DFT results

formula & space group & case & method & result \\
\hline
Hf2 Ni1 Si4 Zr1 & Pmm2 & - & PBEsol & ΔH$_{f}$ -0.57 eV/atom \\
Bi2 Cd1 Sn1 & Fm$\bar{3}$m & - & r2SCAN & cell volume per atom 28.7 A^3/atom \\
Ba2Mg2SiGe & Pmc21 & - & r2SCAN & 589 nm reflectivity 47.66 %; n at 589 nm 4.024; optical constant k at λ = 589 nm 2.348; n at 193 nm 0.714; optical constant k at λ = 193 nm 1.743 \\
CdGeZn2O4 & P2/m & on the lattice of CdSnZn2O4 & HSE06 & strong-absorption onset (α = 10 μm⁻¹) 2.913 eV; 589 nm reflectivity 20.74 %; n at 589 nm 2.673; optical constant k at λ = 589 nm 0.000; n at 193 nm 1.720; optical constant k at λ = 193 nm 1.384 \\
Ba5 Ga5 Sn1 & P$\bar{6}$m2 & +3.6% biaxial strain in the (0001) plane & PET-OMAD-S (machine-learned potential) & cell volume per atom 31.5 A^3/atom \\
LaAgGe2Al & I-4m2 & - & PET-OMat-S (machine-learned potential) & ΔH$_{f}$ -0.47 eV/atom \\
SnSi4O9 & C2 & - & PBEsol & calculated direct gap E$_{g}$,dir 3.438 eV \\
In2AsPS6 & Pmmm & - & PBEsol & ΔH$_{f}$ -0.15 eV/atom \\